formula, symmetry, system, theory, average nearest-neighbor distance [Å], z_max − z_min of the slab's atomic positions [Å], minimum nearest-neighbour distance [Å]
ZnSi2O5, Cmcm, "(001) slab, thickness t = 14.6 Å", DFT-r2SCAN, 1.697, 13.91, 1.566
PtSn4-type IrSn4, -, "(010) slab, thickness t = 23.0 Å", DFT-r2SCAN, 2.746, 20.44, 2.701
YPd2Si, P63/mmc, "(10-10) surface, 14.7 Å film", DFT-r2SCAN, 2.604, 13.35, 2.467
RbNa2Bi, Pmmn, "(100) slab, thickness t = 10.9 Å", DFT-HSE06, 3.296, 8.392, 3.072